{"formula": "PbSb2O6-type CaSb2O6", "case": "under biaxial strain of +0.8% in the (10-10) plane", "xc": "CHGNet 0.3.0 (machine-learned potential)", "E(ε) − E(0) [meV/atom]": 0.707, "⟨σ∥⟩ (tension positive) [GPa]": 1.007}